We ran r²SCAN+rVV10 on Be(N3)Cl (space group Pnna, no. 52) and found that its static dielectric constant is 4.0. We ran r2SCAN on ZrOsP (space group P-62m, no. 189) and found that its formation energy is -1.01 eV per atom. When MoReSi4 (space group P4/mmm, no. 123) is calculated with r2SCAN, the magnetic moment is 0.00 μB per atom. When Na3Cu3As2 (space group R-3m, no. 166) is calculated with r²SCAN+rVV10 with independent particles and HSE06's gap, the electronic permittivity by independent particles is 11.84, the spread of the onset of absorption between polarisations is 0.50 eV, the limiting solar efficiency of a film 500 nm thick is 22.4 % and the absorption coefficient at 589 nm is 48.73 per μm. When YBiO2Br2 (space group P4mm, no. 99) is calculated with r2SCAN, the highest vibration at Γ, without the longitudinal shift is 505 cm⁻¹, the frequency of the strongest Raman line is 113 cm⁻¹, the scattering efficiency of the strongest Raman line above 50 cm⁻¹ is 415.2 10⁻⁹ per cm and steradian, the scattering efficiency of all the Raman lines above 50 cm⁻¹, longitudinal ones aside is 1091.2 10⁻⁹ per cm and steradian and the share of the strongest Raman line in the area of all above 50 cm⁻¹, longitudinal ones aside is 38 %. We ran r2SCAN on Ti2PoO6 (space group P-31m, no. 162) (remark: without LO-TO splitting) and found that its highest zone-center phonon is 699 cm⁻¹. We ran crystal optics for second-harmonic generation (r²SCAN+rVV10's bands, shifted to HSE06's gap) on Zn(IO3)Cl (space group R3, no. 146) (wavelength: 532) and found that its birefringence at 532 nm is 0.050 and its shortest phase-matched harmonic is 430 nm. When Li2MgBi (space group Fm-3m, no. 225) is calculated with r²SCAN, for the best-conducting or the mean polarisation, the photon energy at which transitions between bands give an ε2 of 1 for the best-conducting or the mean polarisation is 1.30 eV and the energy of the lowest plasmon for the best-conducting or the mean polarisation is 1.36 eV. We ran PBEsol on Ba2Ge3Te (space group P21/m, no. 11) and found that its volume is 36.1 Å³ per atom. We ran PBEsol on LaPdAl3 (space group I4mm) and found that its resistivity at 300 K of a square wire 8 nm wide is 39.9 μΩ cm. We ran r2SCAN on NaCdAs (space group Pca21, no. 29) and found that its electron effective mass is 0.11 electron masses. When Pd2SBr2 (space group I41/amd, no. 141) is calculated with r2SCAN, the electron effective mass is 1.13 electron masses. We ran r2SCAN on MgZnSi (space group F-43m) and found that its phonon-limited resistivity at 300 K is 79.0 μΩ cm. When ordered Mg0.4Zn0.6Pt (space group Cmmm, no. 65) is calculated with phonons alone in r²SCAN, at 300 K, the mean free path of electrons at 300 K in r2SCAN is 31.1 nm. When Hg3(SO4)S2 (space group Cm, no. 8) is calculated with rev-vdW-DF2, the density is 6.67 g/cm³ and the energy above competing phases is 11 meV/atom. When Lu2HBr2 (space group R-3m, no. 166) is calculated with r²SCAN+rVV10, the magnetic moment is 0.14 μB per atom. We ran r2SCAN on Zn2GeMo2O8 (space group P63cm, no. 185) and found that its formation energy is -1.92 eV per atom. When V2O5 (space group Pmc21, no. 26) is calculated with Slack's formula on r²SCAN's elastic constants, the lattice thermal conductivity at 300 K by Slack's formula is 1.6 W/(m K). Experiment gives V2O5 (Pmmn) a thermal conductivity of 4.4 W/(m K) (298 K). We ran r²SCAN+rVV10, averaged at 300 K on MgCuSn3P5 (space group C2, no. 5) and found that its mean hole mass is 0.42 mₑ. We ran PBE on TiNi2Ga2 (space group I4/mmm, no. 139) and found that its density is 7.27 g/cm³, its energy above competing phases is 174 meV/atom, its cohesive energy is 4.33 eV/atom and its states at Fermi level is 0.46 per eV per atom. We ran r2SCAN on PtAu (space group P4/nmm, no. 129) and found that its density is 19.90 g/cm³, its energy above competing phases is 31 meV/atom, its cohesive energy is 4.52 eV/atom and its states at Fermi level is 0.84 per eV per atom. When LiGeSb (space group F-43m, no. 216) is calculated with r2SCAN, the volume is 20.8 Å³ per atom. We ran r²SCAN+rVV10 on Li6Mg5In4Cl20 (space group I4/mmm, no. 139) and found that its magnetic moment is 0.00 μB per atom. When Mg4Cd2In2Te (space group I4/mmm, no. 139) is calculated with r2SCAN, the density is 5.41 g/cm³, the energy above competing phases is 183 meV/atom, the cohesive energy is 1.92 eV/atom and the states at Fermi level is 0.28 per eV per atom.